The recoil ejection of MoCl from the surface of Cl-modified Mo(110) (1.2 Cl nm⁻² added to the bare surface) (kick along the outward normal to the group MoCl as a whole with ligands that it shared with its neighbours, which has 10 Mo-Mo and 2 Cl-Mo bonds to the surface and whose Mo lies 1.92 Å below the highest atom, 0.84 nm² cell at 0 K, one trajectory after a recoil of 9.083 eV) was studied in r2SCAN molecular dynamics, where its m(MoCl) within the atomic spheres at t = 155.69 fs equals 3.87 μ_B, its m(MoCl) within the atomic spheres at t = 204.81 fs equals 3.99 μ_B and its m(MoCl) within the atomic spheres at t = 276.26 fs equals 3.97 μ_B.